First-principles data

| formula | space group | case | theory | result |
|---|---|---|---|---|
| Ca4Ru2O9 | P21/c, no. 14 | - | r²SCAN and HSE06 | electronic permittivity 5.21; ionic permittivity 14.5; refractive index 2.28; birefringence 0.078; reflectance below the gap 0.153; electronic polarisability 25.6 Å³ per formula unit |
| C10H8MnN6O4S2 | P-1 | - | r²SCAN+rVV10 | mean phonon frequency (Mn) 193 cm-1; mean phonon frequency (C) 839 cm-1; mean phonon frequency (O) 457 cm-1; mean phonon frequency (N) 749 cm-1; mean phonon frequency (H) 1665 cm-1; mean phonon frequency (S) 218 cm-1 |
| BaSnTeO6 | P-31c, no. 163 | 600 K | r²SCAN | median speed (heat carriers along the worst direction) 1.8 km/s; median lifetime (heat carriers along the worst direction) 6.6 ps |
| Ru2TiSi | Fm-3m | - | r²SCAN | mean phonon frequency 247 cm-1; Debye temperature of the mean phonon frequency 473 K; widest phonon gap 0 cm-1; zero point energy 45.9 meV/atom; isochoric specific heat at 298 K 0.317 J/(g K) |
| C3H8CaNO7P | P21 | electrons | HSE06 with spin–orbit coupling | Seebeck coefficient at 600 K (doping 1e+18 per cm³) -715 μV/K; Seebeck coefficient at 600 K (doping 1e+19 per cm³) -517 μV/K; Seebeck coefficient at 600 K (doping 1e+20 per cm³) -319 μV/K; Seebeck coefficient at 600 K (doping 1e+21 per cm³) -128 μV/K |
| Ra2PbO4 | I4/mmm | at 300 K | r²SCAN | median free path (heat carriers) 24 nm; median speed (heat carriers) 2.0 km/s; median lifetime (heat carriers) 12 ps |
| InP4N7 | Pmn21, no. 31 | p-type transport | HSE06 with spin–orbit coupling | Seebeck coefficient at 300 K (doping 1e+18 per cm³) 656 μV/K; Seebeck coefficient at 300 K (doping 1e+19 per cm³) 458 μV/K; Seebeck coefficient at 300 K (doping 1e+20 per cm³) 262 μV/K; Seebeck coefficient at 300 K (doping 1e+21 per cm³) 93 μV/K |
| Ag2Mn3S6 | C2/m | - | r²SCAN | mean on site force constant (Ag) 49 N/m; mean on site force constant (Mn) 145 N/m; mean on site force constant (S) 100 N/m |